the reaction Ta(NH2)F2* → TaF2* + NH2* on N-terminated ε-TaN(10-11) | rev-vdW-DF2 (remark: this method puts whole depositions too far uphill) | reaction energy (each species adsorbed separately): -0.25 eV
pair of neutral Ne and Mn atoms in vacuum, lowest state found, E(AB) − E(A) − E(B) | scalar-relativistic LDA (remark: not checked against measurements) | interaction energy (1.5 Å apart): 4.379 eV | interaction energy (1.6 Å apart): 2.762 eV | interaction energy (1.8 Å apart): 1.171 eV | interaction energy (2 Å apart): 0.551 eV | interaction energy (2.2 Å apart): 0.279 eV | interaction energy (2.4 Å apart): 0.140 eV
bare Ru(0001), reaction CHO2* + H2 → HCOOH + H* at a full inhibitor layer of HCOOH (bound by HCOOH → CHO2* + ½ H2; 7.6 per nm²), 1.57 nm² cell | rev-vdW-DF2//r²SCAN+rVV10 (remark: r2SCAN+rVV10 missed its lab check on layers' densities and losses) | activation barrier (from the adsorbed state): 0.88 eV | transition-state energy (relative to the separated reactants): 0.62 eV | reaction energy (from the separated reactants to the adsorbed products): 0.55 eV | reaction energy (from the separated reactants to the separated products): 0.87 eV | desorption energy of the gaseous product: 0.33 eV
monoclinic (P21/c) ZrO2 with Nd on 18.8% of the cation sites and compensating vacancies on 4.69% of the O sites, stress-free, one quasi-random Zr26Nd6O61 cell | r²SCAN+rVV10 | density: 5.987 g/cm³ | effective polar phonon frequency: 312 cm-1
Ni single atom on defective free-standing 1H-MoS2 monolayer with a seven-atom vacancy (1 Mo + its 6 S neighbours) | RPBE on r²SCAN+rVV10 geometries (remark: the same calculation in r2SCAN+rVV10 missed its lab check; the empty opening is metastable) | binding energy (at its deepest site, against the free atom, positive if bound): 4.95 eV | energy relative to an adatom on the pristine sheet (at its deepest site): -2.30 eV
ZnO (P63mc), interstitial Li at the I2 stacking fault on (0001), charge +1 | DFT-r2SCAN | Bader charge of Li (on the lowest site in the fault): 0.87 e | distance from Li to its nearest atom (on the lowest site in the fault): 1.87 Å | Bader charge of Li (far from the fault): 0.88 e | distance from Li to its nearest atom (far from the fault): 1.914 Å
aqueous cleavage of the Si-H bond of Si(OSiH3)2(SiH3)-H (a cluster model of silicon's native oxide) by water, associative route in pure H₂O, 3 explicit waters in addition to the reactants | ωB97M-V/SMD//B3LYP-D4 (remark: this method missed its lab check) | electronic energy of the reactant complex relative to the separated reactants: -23.0 kJ/mol | electronic energy of the first transition state relative to the separated reactants (Si-O forms and 2 H transfers): 31.8 kJ/mol | electronic energy of the intermediate relative to the separated reactants (adduct): 19.4 kJ/mol | electronic energy of the second transition state relative to the separated reactants (Si-H breaks and 2 H transfers): 44.6 kJ/mol | electronic energy of the product complex relative to the separated reactants: -103.4 kJ/mol
orthorhombic Ni2Si (Pnma), fluorine interstitial defect, most stable position, F coordination: 1 Si + 3 Ni, F precursor: HF, by-product: H2 | PBEsol on rescaled r²SCAN geometries (remark: not checked against measurements) | solution energy (without zero-point energy): 4.10 eV | solution energy (with zero-point energy from r2SCAN): 4.04 eV
B_Si in ScSi(010) (Sc-terminated, site depth 5.4 Å), axes c < a < b | rev-vdW-DF2 (remark: run without spin, though it may be magnetic) | height of B above the clean surface's top atoms: -5.62 Å | displacement of B from the lattice site: 0.24 Å | distance from B to the nearest Si: 2.17 Å | Bader charge of B: -1.65 e | largest displacement of a host atom: 0.16 Å
gas-phase reaction GeH3(nPr) → GeH2 + C3H8 | ωB97M-V//PBE0-D3(BJ) (remark: this method missed its lab check) | activation enthalpy at 298 K (one step): 249.7 kJ/mol | Gibbs energy of activation at 298 K and 1 bar (one step): 247 kJ/mol | Gibbs energy of activation at 500 K and 1 bar (one step): 245 kJ/mol | Gibbs energy of activation at 700 K and 1 bar (one step): 244 kJ/mol
pair of neutral He and Te atoms in vacuum, sign convention: + for a positive Te end, state: lowest found | scalar-relativistic r²SCAN | dipole moment (0.1 Å apart): -0.07 D | dipole moment (0.125 Å apart): -0.09 D | dipole moment (0.15 Å apart): -0.09 D | dipole moment (0.2 Å apart): -0.07 D | dipole moment (0.25 Å apart): -0.12 D | dipole moment (0.3 Å apart): -0.16 D
gaseous SbCl4, name: antimony tetrachloride | CCSD(T)//ωB97X-D3(BJ) (remark: not checked against measurements) | vertical ionization energy: 9.19 eV | adiabatic ionization energy: 8.03 eV | vertical electron affinity: 3.47 eV | adiabatic electron affinity: 4.46 eV | anion vertical detachment energy: 4.97 eV
amorphous phase of In-Ga-Zn-O with 2:1:3 cation stoichiometry, In atom (neighbours O at 2.11, 2.18, 2.23, 2.23, 2.27 and 2.27 Å; nearest metal In at 3.15 Å; 4.1 Å from the defect) at an O vacancy (charge +1; the missing O was bonded to 2 In, 1 Ga and 1 Zn; nearest metals Ga at 1.8 Å, In at 2.3 Å, In at 2.4 Å, Zn at 2.5 Å and Ga at 3.2 Å) | HSE06 on r²SCAN geometries (remark: a learned potential made the glass; it may ionize in a larger cell; this form is never the stable one in HSE06) | net s spin on the atom (in its PAW sphere): 0.006 electrons | net p spin on the atom (in its PAW sphere): 0.000 electrons | net d spin on the atom (in its PAW sphere): 0.000 electrons
4H-SiC, nitrogen–oxygen complex (N(i)–O(i)), 4H polytype, charge +2, spin 1/2, about Cs symmetry, nucleus: Si with 1 N at 1.68 Å, 1 O at 1.74 Å and 2 C at 1.77 Å, 1.68 Å from the atom with the most spin | DFT-HSE06 (remark: the isotropic part lacks core polarization) | principal ²⁹Si hyperfine value (smallest in size): 19.3 MHz | principal ²⁹Si hyperfine value (middle in size): 20.6 MHz | principal ²⁹Si hyperfine value (largest in size): 20.8 MHz
Si(OEt)4 adsorbed on fluorinated α-Al2O3(0001), with 15.3 bridging F per nm², coverage 0.73 per nm², intact | RPBE-D3//r²SCAN+rVV10 (remark: not checked against measurements) | adsorption energy (negative if bound): -0.67 eV
amorphous In-Ga-Zn oxide (In:Ga:Zn = 2:2:1), Ga atom (bonded to 4 O; 3.16 Å from the defect) at interstitial H (charge +1; as a hydroxyl; nearest metals Ga at 2.3 Å, Zn at 2.6 Å, Ga at 2.9 Å, In at 3.1 Å and Ga at 3.2 Å) | DFT-r2SCAN (remark: not checked against measurements; a learned potential made the glass; includes a lasting rearrangement of the glass; without the cell's charged background, about 0.2 eV higher per unit of positive charge; with the core hole its sign may differ) | initial-state Ga 1s binding-energy shift (relative to its element's mean in the defect-free film): 0.41 eV | initial-state Ga 1s binding-energy shift (relative to the same atom without the defect): -0.05 eV
C54 TiSi2, vacancy-mediated platinum diffusion on the titanium sublattice, path: the lowest for long-range travel along one line | DFT-PBEsol (remark: a rival form or path lies close; not checked against measurements) | migration volume (positive if pressure raises the barrier): 8.5 Å³ | slope of the migration barrier with tensile biaxial strain in the (001) plane: -123 meV/% | slope of the migration barrier with tensile strain under uniaxial stress along [100]: -63 meV/%
(010)-oriented freestanding β-Ga2O3 (C2/m) film 10 cation layers thick, 3 O replaced with 3 NH per face per 69 Å² surface unit cell, indices based on a 12.2 × 3.0 × 5.8 Å unit cell | PBEsol on r²SCAN+rVV10 geometries (remark: not checked against measurements; sensitive to the arrangement of H) | magnitude of the difference between its faces' vacuum levels: 0.00 eV
gas-phase reaction cyclo[C(CH2CH3)CH2CH2CH2CH2CH] → cyclo[C(CH2CH3)CHCH2CH2CHCH] + H2 | r²SCAN-D4//PBE0-D3(BJ) (remark: not checked against measurements) | reaction enthalpy at 298 K: 114.4 kJ/mol
stepwise complex formation reaction [Mn(H2O)6]²⁺ + F⁻ ⇌ [MnF(H2O)5]⁺ + H2O in aqueous medium | PBE0-D3(BJ)/SMD//B3LYP-D4 with 12 explicit outer waters (remark: the same calculation in ωB97M-V/SMD missed its lab check; the method's mean absolute error on like measurements is 2.2 log units) | log10 of the binding constant at 25 °C: 1.8
amorphous phase of In-Ga-Zn-O with 10:1:1 cation stoichiometry, O atom (bonded to 3 In and 1 Zn at 2.08 to 2.21 Å), defect-free, melt-quenched sample 2 | LAK on r²SCAN geometries (remark: such values missed their lab check; a learned potential made the glass) | quadrupole coupling C_Q of ¹⁷O: 2.63 MHz
cleavage of the PF3–O bond in gas-phase POF3 | B2GP-PLYP-D3(BJ)//ωB97X-D3(BJ) (remark: not checked against measurements) | bond dissociation energy at 0 K: 5.50 eV
hydroxylated monoclinic HfO2(-111) with terminal and bridging OH densities of 2.3 and 2.3 nm⁻² respectively, band of the bend of OH bonded to two Hf (the 4th highest in wavenumber of 4 such; one mode per cell) at the reacting site before the step (O)2HfCl2* + H2O → (O)2HfCl(OH)* + HCl (earlier: HfCl4 binds at O-H and loses Cl as HCl, then the grafted group loses Cl as HCl to another O-H), in-plane cell area of 1.3 nm² | DFT-PBEsol (remark: not checked against measurements) | infrared intensity (per cell, field normal to the surface): 22 km/mol
HCl on hydroxylated bixbyite In2O3(111) with 3.4 bridging OH per nm², molecular adsorption, coverage 0.56 nm⁻² | RPA+rSE@PBEsol//r²SCAN+rVV10 (remark: not checked against measurements; at best metastable, as a reacted form is lower in r2SCAN+rVV10) | adsorption energy (negative if bound): -0.25 eV